actinium nitride(21-30) (P6_3mc) by r2SCAN+rVV10 -> surface energy 0.90 J/m2
Zr4GaC2(023) (Cmcm) by DFT-r2SCAN -> surface energy 1.96 J/m2
ordered ScIn0.5Al0.5(110) (Fm-3m) by DFT-r2SCAN -> surface energy 1.16 J/m2
W3Mo4(001) (I4/mmm) by DFT-r2SCAN -> surface energy 3.54 J/m2
Nb2C (Pbcn), (121) surface by DFT-r2SCAN -> surface energy 2.82 J/m2
HfZrO(001) (Pmn2_1) by DFT-r2SCAN -> surface energy 1.91 J/m2
Fe2NiB(001) (I-4) by DFT-r2SCAN -> surface energy 2.60 J/m2
Cu2SiTe2Se(100) (Cmc2_1) by r2SCAN+rVV10 -> surface energy 0.34 J/m2
silver pyrosilicate(100) (P2/c) by DFT-r2SCAN -> surface energy 0.49 J/m2
ZrSi2-type hafnium disilicide(001) by DFT-PBEsol -> surface energy 1.68 J/m2
TiWRe(001) (Cmcm) by DFT-r2SCAN -> surface energy 3.22 J/m2
In2Zr5N3(0001) (R-3m) by DFT-r2SCAN -> surface energy 1.80 J/m2
Ag6MnCl12(0001) (R-3) by r2SCAN+rVV10 -> surface energy 0.20 J/m2
LaMg3Ga2(20-1) (C2/m) by DFT-r2SCAN -> surface energy 0.87 J/m2
Zr3GeSi(110) (Cmmm) by DFT-r2SCAN -> surface energy 1.94 J/m2
Cu2NiO3(021) (Pmmn) by r2SCAN+U -> surface energy 0.93 J/m2
HgBeTe2(110) (I-42d) by DFT-r2SCAN -> surface energy 0.26 J/m2
pyrochlore La2Hf2O7 (Fd-3m), (331) surface by r2SCAN+rVV10 -> surface energy 1.54 J/m2
zinc(110) (Fm-3m) by DFT-r2SCAN -> surface energy 0.70 J/m2; vs measured: Zn (P63/mmc): mean surface energy 0.83 J/m² (at melting point)
ordered Hg0.2Cd0.8Te(130) (I-4) by r2SCAN+rVV10 -> surface energy 0.43 J/m2
Sc3ReO(010) (Cmcm) by DFT-r2SCAN -> surface energy 1.34 J/m2
KLi2P(001) (Pmmn) by DFT-r2SCAN -> surface energy 0.41 J/m2
Nb3Al2C(111) (P4_132) by DFT-r2SCAN -> surface energy 2.49 J/m2
Ti3Si(231) (P4_2/n) by DFT-PBEsol -> surface energy 2.28 J/m2
Sr2NdBiO6 (P21/c), (010) surface by DFT-r2SCAN -> surface energy 1.11 J/m2
Ta3Pt4(114) (I4/mmm) by DFT-r2SCAN -> surface energy 2.25 J/m2
monoclinic hafnium tetrafluoride(001) by DFT-r2SCAN -> surface energy 0.54 J/m2
YCo3Ni2(131) (Cmmm) by DFT-r2SCAN -> surface energy 1.98 J/m2
Sc2Pt4Al3(041) (Cmce) by DFT-r2SCAN -> surface energy 1.59 J/m2
sodium dititanate(111) (C2/m) by DFT-r2SCAN -> surface energy 0.63 J/m2
Pt2Sn(001) (I4/mmm) by DFT-r2SCAN -> surface energy 1.16 J/m2
Li2MgF4(010) (Pbam) by r2SCAN+rVV10 -> surface energy 0.51 J/m2